[r²SCAN+rVV10] orthorhombic NaGaSeS (I212121): hole mass parallel to the c-axis = 0.41 mₑ, hole effective mass along [100] = 1.1 mₑ, effective hole mass parallel to b = 1.2 mₑ
[r2SCAN] orthorhombic Pb4Zr2Sb2O13 (Imm2): hole mass parallel to the c-axis = 1.1 mₑ, hole effective mass along [100] = 1.6 mₑ, effective hole mass parallel to b = 1.8 mₑ
[r²SCAN+rVV10] triclinic Ga(PHS3)(SH) (P1): m*_h (24° off [111]) = 1.5 mₑ, m*_h (12° off [1−10]) = 3.6 mₑ, m*_h (10° off [11−1]) = 6.5 mₑ
[r²SCAN+rVV10] monoclinic CaSb2F12 (C2): effective hole mass parallel to b = 7.0 mₑ, hole effective mass along [100] = 21 mₑ
[r²SCAN+rVV10] orthorhombic CsCuNpTe3 (Cmcm): hole effective mass along [100] = 0.66 mₑ, hole mass parallel to the c-axis = 2.5 mₑ, effective hole mass parallel to b = 20 mₑ
[r2SCAN] orthorhombic LiTaO3 (Pnma): effective hole mass parallel to b = 1.4 mₑ, hole effective mass along [100] = 5.0 mₑ, hole mass parallel to the c-axis = 7.9 mₑ
[r2SCAN] rhombohedral Pa2PuO7 (R-3m): hole effective mass in the ab plane = 3.5 mₑ
[r²SCAN+U] monoclinic TlCoGaF6 (C2): m*_h (10° off [10−1]) = 15 mₑ, effective hole mass parallel to b = 50 mₑ
[r²SCAN+rVV10] orthorhombic C12H8N2O4Zn (Fdd2): hole effective mass along [100] = 9.4 mₑ, hole mass parallel to the c-axis = 14 mₑ, effective hole mass parallel to b = 19 mₑ
[r2SCAN] monoclinic BiMgTaO5 (P21/c): m_h* (10° from c) = 2.0 mₑ, effective hole mass parallel to b = 2.2 mₑ, hole effective mass at 10° from the a* axis = 14 mₑ
[r2SCAN] K2Ba(CO3)2 (R-3m): hole effective mass in the ab plane = 2.2 mₑ, hole mass parallel to the c-axis = 28 mₑ
[r2SCAN] Sr10Mg5W3Mo2O30 (I4/m): hole effective mass in the ab plane = 3.2 mₑ, hole mass parallel to the c-axis = 1.8 mₑ